SnCl₄/α-quartz SiO₂(0001), geminal silanol density 9.7 nm⁻², not dissociated, surface concentration 0.70E14 cm-2; r2SCAN+rVV10; shortest bond from adsorbate Sn to surface O: 2.37 Å; shortest hydrogen bond (O-H···Cl, from the surface's H to the acceptor): 2.40 Å; largest change in Sn-Cl bond length on adsorption: 0.046 Å